DFT results

compound	space group	functional	result
ScVRu$_{2}$	P4/mmm	DFT-r2SCAN	plasma frequency 3.70 eV; rms Fermi velocity 5.30 ×10⁵ m/s; resistivity times mean free path 20.7 ×10⁻¹⁶ Ω m²; lowest plasma frequency 3.29 eV; highest plasma frequency 3.89 eV; resistivity times mean free path along best axis 19.5 ×10⁻¹⁶ Ω m²
C$_{8}$H$_{6}$F$_{8}$N$_{4}$O$_{8}$	P2$_{1}$/c	r²SCAN+rVV10	distance to the next valence band 0.00 eV
Nb$_{6}$VFe	I4/mmm	DFT-r2SCAN	elastic constant (C11) 219 GPa; elastic constant (C12) 140 GPa; elastic constant (C13) 123 GPa; elastic constant (C33) 269 GPa; elastic constant (C44) 36.5 GPa; elastic constant (C66) 65.6 GPa
CsH$_{3}$PO$_{3}$F	P2$_{1}$/c	r²SCAN+rVV10	calculated least direct gap slope with log volume -3.77 eV; hydrostatic bulk modulus 21.0 GPa
PuAl$_{2}$Si$_{2}$	Imma	DFT-r2SCAN	sizes of spin moments (with spin-orbit coupling, Pu) 4.64 μB
C$_{6}$H$_{8}$Cl$_{2}$N$_{2}$O$_{2}$Zn	Pc	r²SCAN+rVV10	distance to the next valence band 0.00 eV
Ca$_{2}$Pd$_{6}$Bi	C2/m	DFT-r2SCAN	plasma frequency 3.93 eV; rms Fermi velocity 5.05 ×10⁵ m/s; resistivity times mean free path 17.1 ×10⁻¹⁶ Ω m²; lowest plasma frequency 3.45 eV; highest plasma frequency 4.45 eV; resistivity times mean free path along best axis 13.7 ×10⁻¹⁶ Ω m²
Dy2Fe12P7	Pm	DFT-r2SCAN	volume 13 Å³/atom
ErNiGe$_{3}$	Cmmm	DFT-r2SCAN	nearest neighbours (Ni–Ge) 2.26 Å; nearest neighbours (Er–Ge) 3.04 Å
Y3Al3Si	Imm2	DFT-r2SCAN	bulk modulus 73 GPa
Li2YScPd2Sn2	P-4m2	DFT-r2SCAN	volume 18 Å³/atom
In$_{8}$GaBi$_{2}$	Immm	DFT-r2SCAN	states at the Fermi level 0.42 per eV per atom
NbMnPd$_{6}$	P4/mmm	DFT-r2SCAN	mean Bader charge (Nb) 1.55 e; mean Bader charge (Mn) 0.93 e; mean Bader charge (Pd) -0.41 e
Rb2Ba2IrO6	C2/m	DFT-r2SCAN	mean spins with what they induce (Ir) 3 μB
C$_{10}$H$_{11}$AuIN$_{3}$	P$\bar{1}$	r²SCAN+rVV10	field gradient Vzz (I) 53.1 ×10²¹ V/m²; field gradient's asymmetry (I) 0.10; quadrupole coupling size (I) 883 MHz; highest NQR line (I) 264 MHz
CsNa2AgCl4	Cmcm	r²SCAN+rVV10	hole mass (along a) 2.1 m_e; hole mass (along c) 2.5 m_e
CeCuIn	P$\bar{6}$2m	DFT-r2SCAN	magnetic moment 0.0 μB/atom
HfPtAl5	P4/mmm	DFT-r2SCAN	bulk modulus 125 GPa
Rb$_{3}$NaRu$_{2}$O$_{8}$	P$\bar{3}$m1	DFT-r2SCAN	bulk over shear modulus 1.75; longitudinal sound speed 3.60 km/s; transverse sound speed 2.05 km/s; mean sound speed 2.28 km/s; Debye temperature 259 K; minimum lattice thermal conductivity 0.62 W/(m K)
Y2CoRhO6	P21/c	r²SCAN+U	gap slope with pressure 6.8 meV/GPa; calculated gap slope with log volume -1.46 eV; calculated least direct gap slope with log volume -1.46 eV; hydrostatic bulk modulus 214 GPa
SrY$_{2}$In$_{2}$	P4/mbm	DFT-r2SCAN	states at the Fermi level 0.75 per eV per atom
BaNi$_{6}$As$_{2}$	P4/mmm	DFT-r2SCAN	states at the Fermi level per eV per atom of its element (Ba 5d) 0.25; states at the Fermi level per eV per atom of its element (Ni 3d) 0.96; states at the Fermi level per eV per atom of its element (As 4s) 0.016; states at the Fermi level per eV per atom of its element (As 4p) 0.38
YMg4Rh5	P4/mmm	DFT-r2SCAN	interband ε2 (0.5 eV) 59; interband ε2 (0.75 eV) 32; interband ε2 (1 eV) 22; interband ε2 (1.25 eV) 14; interband ε2 (1.5 eV) 14; interband ε2 (2 eV) 13
Ag5GaAl2	Pbam	DFT-r2SCAN	electrons per atom (filled shells, Al 3p) 2.5; band centre from the Fermi level (filled shells, Al 3p) -3.75 eV